Calculated properties

At the DFT (PBEsol) level, a neutral Hf-on-Cu antisite in Hf5CuSb3 (P63/mcm) (36-atom cell) shows a density of states within about 0.4 eV of the Fermi energy of 0.622 states/eV per atom.
According to hybrid DFT (HSE06), a neutral Te vacancy defect (site 1 of 4) in BeZnTe2 (Cm) (32-atom supercell, referenced to the pure elements) (remark: doubtful: it includes the strain energy of another functional's geometry) has a formation energy E_f of 3.5 eV.
According to r²SCAN+D3(BJ), Na2CN2 (C2/m) has a V/N of 12 A^3/atom.
According to r²SCAN+D4, a neutral Cu vacancy defect (site 1 of 2) in K2Cu3Se4O12 (P-1) (42 atoms/cell) has a calculated widest gap in the density of states around E_F of 2.287 eV and a calculated HOMO-LUMO gap of 0.446 eV.
At the DFT (PBEsol) level, Au7AgSn2Sb2 (C2/m) shows a unit-cell parameter a of 5.702 Å, a b of 5.705 Å and a cell length c of 16.54 Å.
At the DFT (r2SCAN) level, a neutral H interstitial in Nb3Pd (Pm-3n) (32-atom cell) shows a density of states within about 0.4 eV of the Fermi energy of 1.022 states/eV per atom.
According to DFT (r2SCAN), Zr5Mo (P4/mmm) has a density of states within about 0.2 eV of the Fermi energy of 1.497 states/eV per atom.
According to SOGGA11-X, HgSe (Cm) has a calculated energy band gap of 1.3 eV. When HgSe (F-43m) is measured, the band gap is 0.0 eV (zero-gap material).
According to hybrid DFT (HSE06), the (100) surface of YAu2Al2 (I4/mmm) (8.2 Å film) has a calculated energy band gap of 0.0 eV.
At the evGW0@r²SCAN level, ZrSnO4 (I41md) shows a calculated energy band gap of 4.3 eV.
At the BEEF-vdW level, a neutral Se vacancy (site 2 of 2) in Cd5Se3Te2 (I-4m2) (30-atom cell, from the pure elements) (remark: doubtful: it includes the strain energy of another functional's geometry) shows a formation energy E_f of 1.8 eV.
At the hybrid DFT (HSE06) level, Cr-site Be in C15 TiCr2 (1 in every 16 substituted) shows a ΔE_sub of -0.2 eV.